Calculated properties

When Rb₂SBr₆ (space group Fm3̄m, no. 225) is calculated with PET-OMat-S (machine-learned potential), the Voigt–Reuss–Hill shear modulus is 5.75 GPa, the Young's modulus E in the Hill approximation is 14.68 GPa, the elastic stiffness coefficient c11 is 16.77 GPa, the elastic stiffness coefficient c12 is 8.00 GPa, the elastic stiffness coefficient c44 is 6.90 GPa and the ν (Hill average) is 0.276.
When RbBaP (rubidium barium phosphide) (space group P6₃/mmc, no. 194) is calculated with GAM (remark: doubtful), the electron effective mass is 0.21 m₀.
We ran HSE on SrSb₂SnO₆ (space group R3, no. 146) ([0001] axis strained by +4.5%, remaining dimensions unchanged) and found that its calculated bandgap energy is 4.4 eV.
When BeHgMg₂Te₄ (beryllium mercury magnesium telluride) (space group R3m, no. 160) is calculated with HSE, the calculated bandgap energy is 1.7 eV.